Calculated properties

1. reaction ScCp2Cl* → ScCpCl* + (Cp)* on Al/Sc-terminated Al3Sc(111) precovered with 10.3 H per nm², simulation cell of 2.03 nm² in the surface plane: harmonic transition-state theory on RPBE//rev-vdW-DF2 (remark: DFT didn't follow the whole path; may be too fast, as any rise to the separated fragments isn't counted; the reactant is unbound in this method, so this means little) log10 of the forward rate coefficient in s⁻¹ at 200 °C -2.0, log10 of the forward rate coefficient in s⁻¹ at 300 °C 0.6, log10 of the forward rate coefficient in s⁻¹ at 400 °C 2.4
2. the reaction Ir(CH2CHCHCH2)(Cp)* → Ir(Cp)* + CH2CHCHCH2* on Ir(100): harmonic transition-state theory on rev-vdW-DF2 (remark: this method missed its lab check on barriers; the path may rise further; only an estimate, as no saddle converged) log10 of the forward rate coefficient in s⁻¹ at 200 °C -3.4, log10 of the forward rate coefficient in s⁻¹ at 300 °C -0.5, log10 of the forward rate coefficient in s⁻¹ at 400 °C 1.6, common logarithm of the rate constant of the back reaction in s⁻¹ per site, at 300 °C and unit coverages -37.5, log10 of the reaction probability per gas-surface collision at 300 °C -4.6
3. surface reaction CHCHCHC_ads → CCHCHC_ads + H_ads on single-crystal Rh(100): harmonic transition-state theory on r²SCAN+rVV10//rev-vdW-DF2 (remark: the same calculation in rev-vdW-DF2 missed its lab check on barriers) log10 of the forward rate coefficient in s⁻¹ at 200 °C 11.6, log10 of the forward rate coefficient in s⁻¹ at 300 °C 12.0, log10 of the forward rate coefficient in s⁻¹ at 400 °C 12.2, common logarithm of the rate constant of the back reaction in s⁻¹ per site, at 300 °C and unit coverages 6.1
4. dissociation step *CH2NH2 → *CH2 + *NH2 on the (110) facet of CoSi2 terminated by both Co and Si: harmonic transition-state theory on RPBE//rev-vdW-DF2 log10 of the forward rate coefficient in s⁻¹ at 200 °C 3.2, log10 of the forward rate coefficient in s⁻¹ at 300 °C 5.1, log10 of the forward rate coefficient in s⁻¹ at 400 °C 6.4, common logarithm of the rate constant of the back reaction in s⁻¹ per site, at 300 °C and unit coverages -3.3
5. the reaction RuF5* → RuF4* + F* on Ru/Si-terminated CsCl-type RuSi(110) precovered with 7.2 CH3 per nm², 0.97 nm² cell: harmonic transition-state theory on r²SCAN+rVV10//rev-vdW-DF2 (remark: the same calculation in rev-vdW-DF2 missed its lab check on clean surfaces' barriers; the surface itself rearranges; the layer rearranges into a higher form than its reference, and a lower one may exist; the saddle has no imaginary mode on a rigid slab; the saddle is mainly another motion than the bond's breaking; may be too fast, as any rise to the separated fragments isn't counted) log10 of the forward rate coefficient in s⁻¹ at 200 °C 8.2, log10 of the forward rate coefficient in s⁻¹ at 300 °C 9.1, log10 of the forward rate coefficient in s⁻¹ at 400 °C 9.8
6. reaction AlH3(N(CH3)3)* → AlH2(N(CH3)3)* + H* on Ru(0001) precovered with 2.5 acac per nm², 1.59 nm² cell, acac: acetylacetonate: harmonic transition-state theory on rev-vdW-DF2 (remark: this method missed its lab check on clean surfaces' barriers; may be too fast, as any rise to the separated fragments isn't counted) log10 of the forward rate coefficient in s⁻¹ at 200 °C 10.8, log10 of the forward rate coefficient in s⁻¹ at 300 °C 11.3, log10 of the forward rate coefficient in s⁻¹ at 400 °C 11.7, log₁₀ of the reaction probability per gas-surface collision at 300 °C, without blocking by the layer 0.0
7. reaction Hf(N(CH3)2)(NH2)(Cp)* → Hf(NH2)(Cp)* + N(CH3)2* on Hf/N-terminated HfN(100): harmonic transition-state theory on RPBE//rev-vdW-DF2 log10 of the forward rate coefficient in s⁻¹ at 200 °C 1.8, log10 of the forward rate coefficient in s⁻¹ at 300 °C 3.8, log10 of the forward rate coefficient in s⁻¹ at 400 °C 5.2, common logarithm of the rate constant of the back reaction in s⁻¹ per site, at 300 °C and unit coverages 2.6
8. reaction AlH2(acac)* → AlH2* + acac* on Al/Cu-terminated η2-CuAl(001) (axes b < c < a), acac: acetylacetonate: harmonic transition-state theory on r²SCAN+rVV10//rev-vdW-DF2 (remark: the same calculation in rev-vdW-DF2 missed its lab check on barriers; no saddle was found on the path) log10 of the forward rate coefficient in s⁻¹ at 200 °C 0.9, log10 of the forward rate coefficient in s⁻¹ at 300 °C 3.6, log10 of the forward rate coefficient in s⁻¹ at 400 °C 5.6, common logarithm of the rate constant of the back reaction in s⁻¹ per site, at 300 °C and unit coverages 9.4, log10 of the reaction probability per gas-surface collision at 300 °C 0.0
9. the reaction Al(CH3)2Cl* → Al(CH3)Cl* + CH3* on Al-terminated γ-TiAl(110) precovered with 17.5 Al per nm², 1.37 nm² cell: harmonic transition-state theory on rev-vdW-DF2 (remark: this method missed its lab check on clean surfaces' barriers; an adsorbed state may be short-lived; the barrier may be too high, as the path starts above the reactants' lowest state; may be too fast, as any rise to the separated fragments isn't counted) log10 of the forward rate coefficient in s⁻¹ at 200 °C 6.6, log10 of the forward rate coefficient in s⁻¹ at 300 °C 7.6, log10 of the forward rate coefficient in s⁻¹ at 400 °C 8.2
10. fluorine-assisted abstraction BH3* + F* → BH2* + HF* on Mo(321) precovered with 10.8 F per nm², simulation cell of 1.11 nm² in the surface plane: harmonic transition-state theory on r²SCAN+rVV10//rev-vdW-DF2 (remark: the same calculation in rev-vdW-DF2 missed its lab check on clean surfaces' barriers; the layer rearranges into a higher form than its reference, and a lower one may exist) log10 of the site-normalized forward rate constant in s⁻¹ at unit coverages, 200 °C 1.2, log10 of the site-normalized forward rate constant in s⁻¹ at unit coverages, 300 °C 3.4, log10 of the site-normalized forward rate constant in s⁻¹ at unit coverages, 400 °C 4.9
11. reaction O2* → 2 O* on Al/Cu-terminated θ-CuAl2(101): harmonic transition-state theory on RPBE//rev-vdW-DF2 (remark: it probably has a faster way to split) log10 of the forward rate coefficient in s⁻¹ at 200 °C 12.7, log10 of the forward rate coefficient in s⁻¹ at 300 °C 12.8, log10 of the forward rate coefficient in s⁻¹ at 400 °C 12.8, common logarithm of the rate constant of the back reaction in s⁻¹ per site, at 300 °C and unit coverages -25.7, log10 of the reaction probability per gas-surface collision at 300 °C 0.0
12. reaction Al(C2H5)(MeCp)* → Al(MeCp)* + C2H5* on Al-terminated D023-ZrAl3(110): harmonic transition-state theory on r²SCAN+rVV10//rev-vdW-DF2 (remark: the same calculation in rev-vdW-DF2 missed its lab check on barriers) log10 of the forward rate coefficient in s⁻¹ at 200 °C 12.1, log10 of the forward rate coefficient in s⁻¹ at 300 °C 12.2, log10 of the forward rate coefficient in s⁻¹ at 400 °C 12.2, common logarithm of the rate constant of the back reaction in s⁻¹ per site, at 300 °C and unit coverages 10.2